Computed values

Ca2PtAu in Amm2, No. 38, uniaxial strain ∥ [100]: -1.2%
functional: GGA-PBEsol
density of states within about 0.2 eV of the Fermi energy: 0.345 states/eV per atom
mean Fermi speed: 6.802 10⁵ m/s
ΔE vs. the undeformed cell: 0.579 meV/atom
axial stress under uniaxial loading (tensile positive): -0.602 GPa

Fe5Ga4Si in P4/mmm, No. 123, using the Fe5Al4Si cell parameters
functional: HSE
density of states within about 0.2 eV of the Fermi energy: 0.303 states/eV per atom
spin polarization near the Fermi level: -23.51 %
largest atomic spin magnetic moment: 2.723 μ_B

CuAuSn in I4/mmm, +1% biaxial strain in the (001) plane
functional: LDA
density of states within about 0.2 eV of the Fermi energy: 0.284 states/eV per atom
ΔE vs. the undeformed cell: 1.268 meV/atom
mean in-plane stress σ∥ (positive = tensile): 1.091 GPa

Ta2V4FeIr in Pm, No. 6
functional: r²SCAN
density of states within about 0.2 eV of the Fermi energy: 0.629 states/eV per atom

ZrCrIr6 in P4/mmm, No. 123, using the VCrIr6 cell parameters
functional: GGA-PBEsol
density of states within about 0.2 eV of the Fermi energy: 0.615 states/eV per atom
spin polarization near the Fermi level: 22.27 %
largest atomic spin magnetic moment: 0.720 μ_B
MAE (positive for easy axis): -0.108 meV/atom
K_MCA (> 0 for an easy axis): -1.276 MJ/m³
mL (most magnetic element): 0.008 μ_B

ordered MnAl0.5In0.5 in P4/mmm, No. 123
functional: v2-sregTM
density of states within about 0.2 eV of the Fermi energy: 0.702 states/eV per atom
mean Fermi speed: 3.740 10⁵ m/s
spin polarization near the Fermi level: -37.17 %
largest atomic spin magnetic moment: 2.756 μ_B

Cu6GaSb in Pmm2, No. 25, +2.25% shear, axes [001] and [100]
functional: AM05
density of states within about 0.2 eV of the Fermi energy: 0.265 states/eV per atom
ΔE vs. the undeformed cell: 1.118 meV/atom
shear stress: 1.255 GPa

Ga2B3N3P2 in I-4m2, No. 119, under 9 GPa
functional: TM
remark: doubtful
density of states within about 0.2 eV of the Fermi energy: 0.220 states/eV per atom